Calculations on HfO₂:Ca (Pca2₁, 6.25% cation-site substitution, 3.12% of O sites vacant for charge balance) (ε = +2% (biaxial), (111) film, Hf₃₀Ca₂O₆₂ SQS supercell, uniform P reversal, oxygen moving across the cation planes via a Pbcm structure) with r²SCAN (remark: the same calculation in r2SCAN+rVV10 missed its lab check; real films switch at far lower fields) yield an Ec,int from the path's maximum slope, forward direction of 21.2 MV/cm and an intrinsic coercive field for backward switching, from the steepest slope of the energy path of 19.8 MV/cm. With r²SCAN, we obtain for Li and Ta co-doped wurtzite GaN (4.17% and 4.17% of cation sites, respectively) (unstressed, one Ga₄₄Li₂Ta₂N₄₈ SQS, uniform polarity inversion across the flat-layer hexagonal state) (remark: the same calculation in r2SCAN+rVV10 missed its lab check; real films switch at far lower fields) an Ec,int from the path's maximum slope, forward direction of 33.0 MV/cm and an intrinsic coercive field for backward switching, from the steepest slope of the energy path of 31.4 MV/cm.